Simulation summary

formula	space group	case	functional	remark	result
Rh2NiAl4	R-3m	neutral Ni vacancy, 28-atom cell	r²SCAN	-	electronic density of states near the Fermi level (within about 0.4 eV) 0.302 states/eV per atom
ordered Hf1.5Zr0.5Rh	P4mm, #99	-	LDA	-	electronic density of states near the Fermi level (within about 0.4 eV) 0.819 states/eV per atom
CsSrF3 (cesium strontium trifluoride)	P4/mbm, #127	neutral Cs self-interstitial (Cs(i)), simulation box of 30 atoms	r2SCAN0	-	calculated width of the largest electronic gap close to E_F 7.926 eV; calculated electronic gap between occupied and empty levels 0.000 eV
LiZrAu4	F-43m, #216	-	r²SCAN	-	calculated band gap E_g 0.00 eV
NaBTiO4	I-4	Cd substituting for Na, 1 in 5	HSE	-	a 4.974 angstrom; unit cell dimension c 7.321 angstrom; ⟨d⟩ from the doped site to its 4 NNs 2.553 angstrom; change in average atomic volume 2.129 %
BeZnS2	Pmc21	(010) surface, 18.8 Å film	HSE	-	calculated band gap E_g 4.26 eV
BaMg2Ga6	Immm	-	AM05	doubtful: it includes the strain energy of another functional's geometry	E_form -0.27 eV per atom
(10-11) Y3Se2 surface	R-3c, #167	film thickness 5.7 Å	r2SCAN+D3(BJ)-ATM	-	surface formation energy 0.92 J m-2
AlVO4 (aluminium orthovanadate)	Cmcm, #63	(110) surface plane, film thickness 4.5 Å	WC	-	ionization energy 8.31 eV
(100) TiIrAu surface	C2/m, #12	film thickness 4.4 Å	r2SCAN+SOC	doubtful	electronic density of states near the Fermi level (within about 0.2 eV) 0.595 states/eV per atom
SrTiF6 (strontium fluorotitanate)	Fm-3m, #225	vanadium replacing Ti, 1/4 substitution	PBEsol0	-	calculated electronic gap between occupied and empty levels 3.986 eV; total spin moment m_s of the cell 1 μ_B; largest single-site spin moment (m_max) 0.955 μ_B
(0001) V3Zn3Al surface	P63/m, #176	film thickness 8.7 Å	GGA-PBEsol	-	work function 4.52 eV
RaSrNiWO6	F-43m, #216	N replacing O (N(O)), 1/24 substitution	HSE	not the ground state; doubtful: it includes the strain energy of another functional's geometry	substitution energy 5.58 eV
PdCu2Ag6	Immm, #71	-	r²SCAN	-	average distance d_avg from Ag to the 12 nearest atoms 2.819 angstrom
(11-20) ordered Mg0.4Cd0.6Te surface	R3m, #160	film thickness 6.9 Å	GGA-PBEsol	-	ionization energy 5.43 eV
ordered Hf0.6Zr0.4S0.4Se1.6	-	two-dimensional structure	EV93	-	calculated width of the largest electronic gap close to E_F 0.898 eV; calculated electronic gap between occupied and empty levels 0.898 eV